We ran r2SCAN on Li_i at a perfect screw dislocation on the basal plane of AlN [P63mc] (Burgers vector 1/3⟨11-20⟩, line along ⟨11-20⟩, core structure: shuffle set, in the middle of a six-membered ring, one defect per 12.4 Å of line) (remark: not checked against measurements) and found that its charge transition level ε(+1/0) at the dislocation core, relative to the bulk VBM is 3.00 eV and its charge transition level ε(0/-1) at the dislocation core, relative to the bulk VBM is 3.16 eV. We ran r2SCAN on the Cu_i–Lu_Hf complex in m-HfO2 (charge state 0) (remark: such values missed their lab check) and found that its initial-state O 1s core-level binding-energy shift relative to the perfect crystal (single atom 1.6 Å from the defect center, lower value of the 2 inequivalent sites at that distance) is 0.24 eV, its initial-state O 1s core-level binding energy shift relative to the pristine crystal for an atom 1.6 Å from the defect center (higher value of 2 inequivalent site types at that distance) is 0.50 eV, its initial-state chemical shift of the oxygen 1s binding energy for one atom 2.5 Å from the centre of the defect, referenced to the perfect lattice is -0.24 eV, its initial-state chemical shift of the oxygen 1s binding energy for one atom 2.6 Å from the centre of the defect, referenced to the perfect lattice is -0.22 eV, its initial-state chemical shift of the oxygen 1s binding energy for one atom 2.8 Å from the centre of the defect, referenced to the perfect lattice is -0.18 eV and its average initial-state O 1s core-level shift (CLS, binding-energy scale) from pristine bulk for 2 atoms in the shell 3.0 Å from the defect center, lower in value of the shell's 2 environments is 0.12 eV. When the reaction HCOOH* → COOH* + H* on Ir(211) precovered with 1.6 (EtCp) per nm² (1.82 nm² cell) is calculated with rev-vdW-DF2 (remark: this method missed its lab check on clean surfaces' barriers; the clean surface's cell may differ in width; the clean surface's value is doubtful), the transition-state energy relative to that on the clean surface, both referenced to the gas phase is 0.26 eV. When a surface O atom (bonded to H and 2 Pt; 0.5 Å above the adsorbate-free surface's top heavy atom) beside the adsorbed product of the step RuCp2 → C10H9Ru* + H* (RuCp2 dissociates at a C-H bond of a ring) on Pt(111), with a quarter layer of O in fcc hollows (2×2) (coverage 0.94 per nm²) is calculated with RPBE ΔSCF on r2SCAN+rVV10 geometries (remark: its lab check passed, but had no case like this; the program warned about the relaxation's electronic state; the product may have lower forms), the O 1s core-level binding energy (CLBE, Fermi-level reference, aligned to one measured peak) is 530.18 eV. When an O atom (bonded to 2 In and 2 Zn; 2.41 Å from the defect) at an O vacancy with one H 2.8 Å away (charge -1; as H on metal; the missing O was bonded to 3 In; the metals nearest to the vacant site are In at 1.6 Å, In at 1.8 Å, In at 2.3 Å, In at 3.2 Å and Ga at 3.6 Å) in amorphous mixed oxide of indium, gallium and zinc in the atomic proportions 3:1:1 is calculated with HSE06 on r2SCAN geometries (remark: such values missed their lab check; a learned potential made the glass; it may ionize in a larger cell; metals trap two of the electrons, and in HSE06 such forms are almost never as stable as charge +1; the sign means little, as η is near 1), the electric quadrupole coupling constant C_Q of the O-17 nucleus is 2.53 MHz. We ran r2SCAN on Sr,Ta:HfO2, orthorhombic Pbcn, 6.25% Sr + 12.5% Ta on cation sites (zero stress, one Hf26Ta4Sr2O64 special quasirandom structure (SQS)) (remark: not checked against measurements) and found that its shortest axis of the pseudocubic unit cell is 4.921 angstrom, its intermediate pseudocubic lattice constant is 5.238 angstrom and its longest pseudocubic lattice parameter is 5.729 angstrom. We ran r2SCAN+rVV10 on La-doped m-HfO2 (P21/c), 6.25 cat% La, with 1.56% compensating O vacancies (epitaxial constraint: polar phase (111), biaxial strain +3%, orientation of lowest energy for this phase, 1 SQS, Hf30La2O63) and found that its effective coordination number of La is 6.1, its mean bond length around La is 2.371 angstrom, its effective coordination number of Hf is 6.6, its mean bond length around Hf is 2.128 angstrom, its effective coordination number of O is 3.3 and its mean bond length around O is 2.132 angstrom. We ran rev-vdW-DF2//r2SCAN+rVV10 on the reaction H2O(g) → O(surface) + H2(g) on initially clean NiSi(010) (Pnma setting, b the shortest axis) after adsorption of 28.3 O/nm² (in-plane supercell area: 1.13 nm2) (remark: not checked against measurements; a rebuilt layer, which a real surface needn't reach; r2SCAN+rVV10's magnetism here may be an artefact; the starting surface has a lower form) and found that its mean reaction energy between zero coverage and this coverage is -1.37 eV.